First-principles data

1. Si (elemental silicon) in Fd-3m, Fe_i at the core of the undissociated 60° dislocation, Burgers vector 1/2⟨110⟩, line along ⟨110⟩, glide plane (111), core structure: glide set, with a 5/7 ring and its core atoms paired along the line, one defect per 15.4 Å of line: r2SCAN meta-GGA (remark: an electronic state is unsure) dNN(Fe) at the dislocation core, q = +1 2.35 Å, Löwdin Q(Fe), core site, charge state +1 0.74 e, m_Hirshfeld(Fe) at the dislocation core, q = +1 2.37 Bohr magnetons, distance from the dislocation core center to the most stable site, q = +1 5.2 Å, percentage excess in Voronoi volume, in the pristine core, at its preferred site in charge state +1 -5.0 %
2. InAl7N8 in Cm, Ag on Al's site, an ordered alloy, on the 2a site with 4 N neighbours at a mean 1.91 Å: r2SCAN with HSE06 band edges + a polaron self-interaction correction (remark: less sure for a partly filled d or f shell; the host's gap may be too narrow) (-/2-) charge transition level above the VBM 2.64 eV, (-/2-) charge transition level below the CBM 1.89 eV
3. w-aluminium nitride, point defect Sr_Al: HSE06 hybrid DFT (remark: a lower state may be missing; not checked against measurements) emission linewidth at 300 K for electron capture by the 0 charge state 0.62 eV
4. alpha-aluminum(III) oxide, point defect W_Al, in its lowest form at each charge: DD-r2SCAN (remark: the supercell may bias an open shell's anisotropy; not checked against measurements) slope of the defect formation energy versus biaxial strain in the (001) plane (tensile positive) for charge state 0 -285 meV/%, ∂E_form/∂ε for [100] uniaxial loading with free lateral relaxation, tensile strain positive, charge 0 -101 meV/%
5. the gas-phase reaction SiCl(CH3)3 + Si(NH2)(OSiH3)3 → Si(CH3)3(NH2) + SiCl(OSiH3)3, second reactant: a molecular model of an amino group on oxide; surface modeled: silicon oxynitride: transition-state theory with Eckart tunneling on ωB97M-V//ωB97X-D3(BJ) (remark: not checked against measurements) log₁₀ reaction probability per collision (100 °C, high-pressure limit) -19.1, log₁₀ reaction probability per collision (200 °C, high-pressure limit) -16.9, log₁₀ reaction probability per collision (300 °C, high-pressure limit) -15.4, log₁₀ reaction probability per collision (400 °C, high-pressure limit) -14.3
6. interstitial C at the Σ5 (310)[001] symmetric tilt grain boundary in θ-CuAl2, most stable interstitial site, one solute atom per 0.91 nm²: r2SCAN meta-GGA (remark: not checked against measurements) segregation energy referenced to an interstitial site in bulk CuAl2 (negative values favor segregation) -0.29 eV
7. CH4 adsorbate on an ε-TaN(10-11) slab with N termination: rev-vdW-DF2 adsorption zero-point energy difference, adsorbed minus free state 0.03 eV, Bader charge on the adsorbate (net) -0.03 e, adsorption-induced work function shift Δφ for a surface area of 1.12 nm² per adsorbate -0.40 eV, highest harmonic wavenumber of the adsorbate 3085 1/cm
8. the aqueous cleavage of the Si-N bond of Si(NH2)F2-NHSiH3 (a cluster model of silicon nitride) by OH⁻, 3 further explicit waters, etchant at 1 mol/L, associative path: DLPNO-CCSD(T)/CBS//B3LYP-D4 plus ωB97M-V/SMD solvation (remark: this method missed its lab check; ωB97M-V's Si-N barriers are far below those from measured etch rates) largest free energy barrier at 25 °C measured from the reactants or any preceding minimum 55.6 kJ mol⁻¹, decadic logarithm of the Eyring–Polanyi rate per bond in s⁻¹ at 25 °C with etchant at 1 mol dm⁻³ 3.1
9. gaseous Ru(allyl)(CO), name: (allyl)(carbonyl)ruthenium: ωB97X-D3(BJ) Hirshfeld partial charge on ruthenium 0.34 e, Hirshfeld charge of the allyl group -0.17 e, Hirshfeld fragment charge of CO -0.17 e, unpaired spin population on ruthenium from Hirshfeld analysis 1.00, Hirshfeld spin population on the allyl ligand 0.01, Hirshfeld spin population on the carbonyl ligand -0.01
10. wurtzite-type ZnO with beryllium substituted on 8.33% of the cation sites, stress-free, one quasi-random Zn44Be4O48 cell, uniform polarization reversal through the layered hexagonal structure: DFT-LDA (remark: the same calculation in r2SCAN+rVV10 missed its lab check; real films switch at far lower fields) ideal coercive field from the steepest point of the switching energy profile, forward 23.6 MV/cm, intrinsic switching field from the maximum slope of the energy path, backward 23.6 MV/cm
11. an O vacancy near the interface of SiO2 on Si0.75Ge0.25(110) strained to Si, 0.6 Å into the amorphous SiO2 from interface 2, at a site bonded to 2 Si: HSE06 hybrid DFT (remark: one site in one model) net magnetic moment (spin only) in charge state 0 0.00 Bohr magnetons, shortest Si–Si internuclear distance across the vacancy with defect charge q = 0 2.42 Å
12. InGaZnO4 (amorphous), Zn atom (bonded to 4 O at 1.89 to 2.01 Å) (the higher in coupling of 2 such), defect-free, quenched sample 6: r2SCAN meta-GGA (remark: such values missed their lab check; a learned potential made the glass) ⁶⁷Zn quadrupole coupling C_Q (eQV_zz/h) 28.9 MHz, EFG tensor asymmetry 0.52